DFT results

crystal & space group & system & method & remark & initial-state P 2p binding-energy shift from the perfect crystal (one atom 1.3 Å from the defect's centre) [eV] & initial-state P 2p binding-energy shift from the perfect crystal (one atom 2.1 Å from the defect's centre) [eV] & initial-state P 2p binding-energy shift from the perfect crystal (mean over 2 atoms 3.0 Å from the defect's centre) [eV] & initial-state P 2p binding-energy shift from the perfect crystal (mean over 2 atoms 3.3 Å from the defect's centre) [eV] & initial-state In 3d binding-energy shift from the perfect crystal (mean over 2 atoms 3.5 Å from the defect's centre) [eV] & initial-state In 3d binding-energy shift from the perfect crystal (mean over 2 atoms 3.6 Å from the defect's centre) [eV] \\
\hline
zinc-blende InP & F-43m & Mg on In's site next to P on In's site, charge +1 & r2SCAN & such values missed their lab check, which had only other elements; one k-point can split like atoms by about 0.3 eV & 0.78 & 3.36 & 1.10 & -0.29 & 0.36 & 0.42 \\